First-principles data

Calculations on the 193Ir Mössbauer spectrum of Sc2RhIrIn4 (Amm2) with r²SCAN yield an Ir IS vs. Ir metal of 0.47 mm/s. With r2SCAN+rVV10, we obtain for C18H32N8O2 (P-1) a compression modulus of 14 GPa. With r²SCAN, we obtain for tetragonal CaPdAuSi₂ (I4̄m2, No. 119) a R(450 nm) of 41 %, a R(550 nm) of 48 %, a R(633 nm) of 57 % and a R(650 nm) of 57 %. With r²SCAN, we obtain for orthorhombic Pd₅AgAu₂ (Pbam, No. 55) a ρλ figure of merit along the worst transport axis of 14.1 ×10⁻¹⁶ Ω m². With r2SCAN shifted to the HSE06 gap, we obtain for La2ZnRuO6 (R-3) a n(0) of 2.40, an electronic part of the relative permittivity (εel) of 5.78, a refractive index at a wavelength of 589 nm of 4.05, an optical anisotropy Δn in the long-wavelength limit of 0.001, a birefringence Δn at 589 nm of 0.480 and an energy at which direct absorption first reaches 1 per micrometre of 2.08 eV. Calculations on rhombohedral ScMg₃Pd₃ (R3m, No. 160) with r²SCAN yield a width of the hyperbolic frequency range of 0.00 eV and an average interband ε₂ between 800 and 2500 nm of 50. Calculations on YGa (Pm-3m) with r²SCAN yield a first-neighbor distance r(Y–Ga) of 3.09 Å. Calculations on Co3Ga2Al2 (R-3m) with r²SCAN (remark: metallic, and in good metals electrons carry most of the heat) yield a Pugh ratio (K/G) of 1.69, a longitudinal sound velocity vL of 5.94 km s⁻¹, a transverse elastic wave velocity vt of 3.41 km s⁻¹, a mean sound speed of 3.79 km s⁻¹, a Debye characteristic temperature of 482 K and a minimum lattice thermal conductivity of 1.3 W/m·K. With r²SCAN, we obtain for CaRh6GeAs3 (P-6m2) a ħω_p (intraband, unscreened) of 2.99 eV, a smallest principal Drude plasma energy ħω_p of 2.86 eV, an energy of the lowest plasmon mode of 20.36 eV, an opaque-surface solar absorptance α_sol of 46 %, a visible light transmittance of a 10 nm film of 22 % and a width of the hyperbolic frequency range of 0.00 eV. With r²SCAN, we obtain for tetragonal TaNb₁₄Ga (P4/mmm, No. 123) an intraband plasma frequency of 5.38 eV, a r.m.s. Fermi speed of 3.95 ×10⁵ m/s, an interconnect figure of merit ρλ of 7.19 ×10⁻¹⁶ Ω m², a minimum plasma energy ħω_p of 5.35 eV, a maximum Drude plasma frequency of 5.43 eV and a ρλ along the most favorable axis of 6.99 ×10⁻¹⁶ Ω m². With r²SCAN, we obtain for Ni2RhBi4 (C2/m) a compression modulus of 82 GPa. With r²SCAN, we obtain for cubic Ba₂ZrVS₆ (Fm3̄m, No. 225) an opaque-surface solar absorptance α_sol of 69 %, a visible light transmittance of a 10 nm film of 50 % and an average interband ε₂ between 800 and 2500 nm of 6.7.